First-principles data

crystal; space group; case; method; heat of formation [eV atom⁻¹]
Mn2TiO5 (manganese titanium oxide); Cmcm; -; r2SCAN+U; -2.4
VGa3Al6 intermetallic; P63/m; spin polarization neglected; r²SCAN; 0.1
PdICl; P21/c; -; r2SCAN+rVV10; -0.5
La2Pt3Zn intermetallic; P63/mmc; -; r²SCAN; -1.0
LiFe2VO6; R3; -; r2SCAN+U; -2.0
Cs2Ag2CrS4 (cesium silver chromium sulfide); P42/mcm; -; r2SCAN+rVV10; -0.9
YBiTeI; R-3m; -; r2SCAN+rVV10; -1.2
Ca3P3N7; Cc; -; r²SCAN; -1.1
HgCr2Se4; Fd-3m; -; r2SCAN+rVV10; -0.7
LiInP2Se6; P-31c; -; r2SCAN+rVV10; -0.5
CoPdHg8 intermetallic; Pm-3m; -; r²SCAN; 0.0
SrGe3O6; P-31c; -; r²SCAN; -1.9
U2NiC2 (uranium nickel carbide); I4/mmm; -; r²SCAN; -0.3
Hg3In2Te4 (mercury indium telluride); C2/c; -; r2SCAN+rVV10; -0.2
Sc2IrO6; P42/mnm; -; r²SCAN; -2.4
Ba2Eu2Sb2O; I4/mmm; -; r2SCAN+rVV10; -1.9